First-principles data

HfSnSiGeO8 (#44) was studied in HSE06@PBE, where its computed band gap Eg equals 3.80 eV.
Within PBE0, antifluorite K2O (Fm-3m) is found to have a computed band gap Eg of 3.65 eV.
HgMnTe2 (Cm) was studied in DFT-PBE, where its computed band gap Eg equals 0.26 eV.
Within HSE06@PBE, Ba2LaNbO6 (#12) is found to have a computed band gap Eg of 5.04 eV.
A nanosheet of Sn2SeTe (+1% in-plane biaxial strain) was studied in HSE06@PBE (remark: doubtful: the k-points may have missed a band edge, or a crossing of bands), where its computed band gap Eg equals 1.28 eV.
wurtzite GaAs (#186) was studied in PBE0, where its computed band gap Eg equals 1.66 eV. In experiments on GaAs (zincblende, F-43m), the band gap is 1.4 eV.
Al2PSb (#156) (under uniaxial strain of -1.5% in the [11-20] direction) was studied in MS2, where its computed band gap Eg equals 0.78 eV.
beta-Si3N4 (P63/m) (at 10 GPa) was studied in HSE06@PBE, where its computed band gap Eg equals 5.94 eV. As measured, Si3N4 (amorphous) at ambient pressure has a band gap of 5.0 eV (298 K).